Calculated properties

Formula	Symmetry	Case	Functional	Remark	Change in work function (Φ − Φ_clean) [eV]
Cu (copper)	No. 225	foreign Al atom on the (100) crystal face, unreconstructed, with the step along [011], on the vicinal (9 -1 1) surface with terraces 11.4 Å wide, one Al per 7.6 Å of step, with Al in place of a top-layer Cu atom in the terrace's middle	PBEsol	converged only to about 0.04 eV	-0.03
Ru (elemental ruthenium)	No. 194	atomic hydrogen adsorbed on the (0001) surface, unreconstructed, with the B step (close-packed, with a triangular microfacet), on the vicinal (01-19) surface with terraces 10.5 Å wide on average, between A and B steps in turn, one H per 8.1 Å of step, with H in the terrace's middle, in an fcc hollow, bonded to 3 Ru of the terrace	PBEsol	converged only to about 0.04 eV	-0.04